Simulation summary

Q: What does DFT (PBEsol) give for Sc4Ag3Zn (P4/mmm)?
A: The G-modulus is 38 GPa and the Young's modulus of elasticity is 100 GPa.

Q: What does DFT (r2SCAN) give for TiLiO2 (I4_1/amd, #141)?
A: The G-modulus is 126 GPa and the Young's modulus of elasticity is 304 GPa.

Q: What does DFT (r2SCAN) give for In6Cs2Ge3Te14 (P-3m1, #164)?
A: The G-modulus is 8 GPa and the Young's modulus of elasticity is 21 GPa.

Q: What does r2SCAN+rVV10 give for ordered Ga0.25Al0.75Sb (P-43m, #215)?
A: The G-modulus is 33 GPa and the Young's modulus of elasticity is 82 GPa.

Q: What does DFT (r2SCAN) give for Au3CaSi (P4/nmm, #129)?
A: The G-modulus is 23 GPa and the Young's modulus of elasticity is 65 GPa.

Q: What does DFT (r2SCAN) give for SnAuY2 (Amm2, #38)?
A: The G-modulus is 42 GPa and the Young's modulus of elasticity is 108 GPa.

Task: estimate the DFT (r2SCAN) result for ReW3Ta6 (P2_1/m, #11).
Answer: G-modulus 75 GPa and Young's modulus of elasticity 206 GPa

Q: What does DFT (r2SCAN) give for ordered ZrGe0.5Si1.5 (Pmmn, #59)?
A: The G-modulus is 95 GPa and the Young's modulus of elasticity is 228 GPa.

Task: estimate the DFT (r2SCAN) result for Ni2Ta3Si (Fd-3m, #227).
Answer: G-modulus 76 GPa and Young's modulus of elasticity 204 GPa

Q: What does r2SCAN+U give for lithium nickel vanadate (LiNiVO4) (P4_322, #95)?
A: The G-modulus is 73 GPa and the Young's modulus of elasticity is 185 GPa.

Task: estimate the DFT (r2SCAN) result for SnS2 (I-42d).
Answer: G-modulus 8 GPa and Young's modulus of elasticity 21 GPa

Task: estimate the DFT (r2SCAN) result for scheelite scandium orthovanadate.
Answer: G-modulus 52 GPa and Young's modulus of elasticity 142 GPa

Task: estimate the r2SCAN+rVV10 result for Nb3SiTe6 (Pnma, #62).
Answer: G-modulus 26 GPa and Young's modulus of elasticity 63 GPa

Q: What does r2SCAN+rVV10 give for In7ZnBa2 (P4mm, #99)?
A: The G-modulus is 21 GPa and the Young's modulus of elasticity is 55 GPa.

Task: estimate the DFT (r2SCAN) result for CdZnSeS (R3m).
Answer: G-modulus 22 GPa and Young's modulus of elasticity 59 GPa

Task: estimate the DFT (r2SCAN) result for OsTaTi4 (P3m1, #156).
Answer: G-modulus 69 GPa and Young's modulus of elasticity 181 GPa

Task: estimate the DFT (r2SCAN) result for SnZnTb (P6_3/mmc, #194).
Answer: G-modulus 50 GPa and Young's modulus of elasticity 122 GPa

Task: estimate the DFT (r2SCAN) result for SnZr2O6 (P-31m, #162).
Answer: G-modulus 103 GPa and Young's modulus of elasticity 264 GPa

Task: estimate the DFT (r2SCAN) result for InCo4CuSe8 (F-43m, #216).
Answer: G-modulus 44 GPa and Young's modulus of elasticity 113 GPa

Q: What does DFT (r2SCAN) give for AlCuZr4 (P-6m2, #187)?
A: The G-modulus is 41 GPa and the Young's modulus of elasticity is 108 GPa.

Task: estimate the r2SCAN+rVV10 result for scheelite-type lead tungsten oxide (I4_1/a, #88).
Answer: G-modulus 28 GPa and Young's modulus of elasticity 75 GPa

Q: What does r2SCAN+rVV10 give for antifluorite Mg2Ge (Fm-3m)?
A: The G-modulus is 50 GPa and the Young's modulus of elasticity is 116 GPa.
In the lab, it shows a shear modulus of 46.8 GPa (Voigt average from measured stiffnesses).

Task: estimate the DFT (PBEsol) result for TaCaN2 (R-3m, #166).
Answer: G-modulus 157 GPa and Young's modulus of elasticity 379 GPa

Q: What does DFT (r2SCAN) give for ScFeSi (Pnma)?
A: The G-modulus is 70 GPa and the Young's modulus of elasticity is 173 GPa.

Task: estimate the r2SCAN+rVV10 result for AlGa2Sb3 (I-4m2, #119).
Answer: G-modulus 34 GPa and Young's modulus of elasticity 85 GPa

Q: What does DFT (r2SCAN) give for Ga2Ag6La (P4/mmm, #123)?
A: The G-modulus is 26 GPa and the Young's modulus of elasticity is 70 GPa.

Task: estimate the r2SCAN+U result for MoBa2O4 (Immm, #71).
Answer: G-modulus 60 GPa and Young's modulus of elasticity 154 GPa

Task: estimate the DFT (r2SCAN) result for Fe4Zn (R-3m).
Answer: G-modulus 66 GPa and Young's modulus of elasticity 174 GPa

Task: estimate the r2SCAN+rVV10 result for double perovskite calcium magnesium tungstate.
Answer: G-modulus 89 GPa and Young's modulus of elasticity 224 GPa

Q: What does DFT (PBEsol) give for ordered PdIn0.5Al0.5 (P4/mmm, #123)?
A: The G-modulus is 47 GPa and the Young's modulus of elasticity is 127 GPa.

Q: What does DFT (r2SCAN) give for IrFe5 (Cmmm, #65)?
A: The G-modulus is 81 GPa and the Young's modulus of elasticity is 215 GPa.

Q: What does DFT (r2SCAN) give for PdAu2Pb2 (R-3m)?
A: The G-modulus is 12 GPa and the Young's modulus of elasticity is 34 GPa.